At the DFT (PBE) level, the Al_Mn defect in tetragonal KMn₂As₂ in I4/mmm (site fraction 1/10) shows a net spin moment of the cell of 3.481 μB and a largest spin moment on one atom of 3.126 μB. According to DFT (PBEsol), a B2 TiFe(110) slab (4.1 Å thick film) has a work function of 4.34 eV. At the DFT (PBE) level, the (11-20) surface of LiFeN in P63mc (8.8 Å film) (remark: doubtful) shows a work function of 3.52 eV. According to AM05, an isolated sheet of LuTlPI has a theoretical widest gap near the Fermi level of 2.036 eV and a theoretical gap between filled and empty levels of 2.036 eV.